Simulation summary

Q: What does LAK on r²SCAN geometries give for a Ga atom (bonded to 4 O; 3.80 Å from the defect) at an O vacancy holding two H (charge 0; as two H on metals; the missing O was bonded to 4 In; nearest metals In at 2.1 Å, In at 2.2 Å, In at 2.4 Å, In at 2.6 Å and In at 3.8 Å) in amorphous multicomponent oxide with In, Ga and Zn cations in a mole ratio of 3:1:1 (remark: such values missed their lab check; a learned potential made the glass; the structure isn't a minimum in HSE06)?
A: The quadrupole coupling C_Q of ⁷¹Ga is 24.3 MHz.

Task: estimate the r²SCAN result for a scandium–scandium defect pair (Sc$_{\mathrm{Si}}$–Sc$_{\mathrm{Si}}$) in 4H-carborundum (space group P6$_3$mc) (both defects at cubic (k) sites of the Si sublattice, net magnetic moment 1 μB when the charge is -1 and 0 μB when it is -2) (remark: the pair isn't bound at some charges; such barriers missed their lab check, and real ones can be far lower).
Answer: classical capture barrier from the configuration-coordinate curves (electron capture at charge -1) 1.87 eV

Task: estimate the HSE06-D3(BJ)//r²SCAN+rVV10 result for the reaction Ga-O-H* + Sn(NMe2)4 → Ga-O-Sn(NMe2)3* + HNMe2 (next cycle's ligand exchange; following O-H* + GaMe3 → O-GaMe2* + CH4 and then O-GaMe2* + H2O → O-GaMe(OH)* + CH4 and then O-GaMe(OH)* + H2O → O-Ga(OH)2* + CH4; the grafted Ga is bonded to one O and one OH of the surface) on α-cristobalite SiO$_2$(101) at a hydroxyl coverage of 4.9 nm⁻² (one OH per silanol Si) (lateral cell size 1.63 nm²) (remark: not checked against measurements; includes a rearrangement of the surface; the starting surface has a lower form).
Answer: adsorption energy before reaction (negative if bound) -1.93 eV

Q: What does harmonic transition-state theory on r²SCAN+rVV10//rev-vdW-DF2 give for the reaction Al(N(CH3)2)2(acac)* → Al(N(CH3)2)(acac)* + N(CH3)2* on Al/Cu-terminated θ-CuAl2(101) (acac: acetylacetonate) (remark: the same calculation in rev-vdW-DF2 missed its lab check on barriers)?
A: The log10 of the forward rate constant in s⁻¹ (200 °C) is 11.5, the log10 of the forward rate constant in s⁻¹ (300 °C) is 11.8, the log10 of the forward rate constant in s⁻¹ (400 °C) is 12.0, the log10 of the backward rate constant in s⁻¹ (300 °C, per site at unit coverages) is 8.9 and the log10 of the reaction probability per collision from the gas (300 °C) is 0.0.